Task: estimate the one-shot HSE06 on r²SCAN+rVV10 orbitals and geometries result for a free-standing (001) film of 10 cation layers cut from rutile (P42/mnm) TiO2 (2×2 cell, with 4 × (O replaced by NH) on each face per 84 Å² cell) (remark: not checked against measurements; these methods wrongly put other TiO2 phases below rutile).
Answer: energy relative to the bulk rutile (P42/mnm) phase and free NH3 and H2O at 0 K 541.0 meV per cation